Simulation summary

1. ZnGaInO4 in P2/m, vacancy-Hf pair (V_O–Hf_In), with its cations ordered, on the In site with 6 O neighbours at a mean 2.19 Å and the O site with 1 Ga + 3 In neighbours at a mean 2.15 Å, net spin 0 μB at charge +3 and 1 μB at charge +2: DD-r²SCAN (remark: one charge is never the lowest (negative U); the pair isn't bound at some charges; such values missed their lab check) vertical photoionization energy for electron emission from charge state +2 1.94 eV, vertical emission energy for radiative capture of a hole by the defect in charge state +2 2.14 eV